First-principles data

According to r2SCAN meta-GGA, CsRbHgTe (P4222) (remark: doubtful) has an electron effective mass of 0.37 m0.

At the r2SCAN meta-GGA level, Cs2SnF6 (Fm-3m) shows an electron effective mass of 0.69 m0.

According to GLLB-SC, Li3VO4 (P2/c) has an electron effective mass of 4.23 m0.

At the SOGGA level, Mg4SnO5 (I4) shows an electron effective mass of 0.72 m0.

At the mBEEF level, Cs6OSe2 (P-3m1) shows an electron effective mass of 0.44 m0.

According to r2SCAN+rVV10, Pb2SeBr2 (R-3m) has an electron effective mass of 0.29 m0.

At the rev-vdW-DF2 level, TeBr4 (I41/amd) shows an electron effective mass of 0.80 m0.

According to r2SCAN meta-GGA, CsCaSbCl6 (P312) has an electron effective mass of 1.33 m0.

At the DFT (PBEsol) level, CsNaInBi (R3m) shows an electron effective mass of 0.34 m0.

At the rSCAN level, orthorhombic BeSiN2 (Pna21) (-1.5% biaxial strain in the (001) plane) shows an electron effective mass of 0.47 m0.

According to r2SCAN+D3(BJ), AlAsSe (P21/m) has an electron effective mass of 0.28 m0.

According to DFT (PBEsol), Na4Al4As3P (P1) has an electron effective mass of 0.32 m0.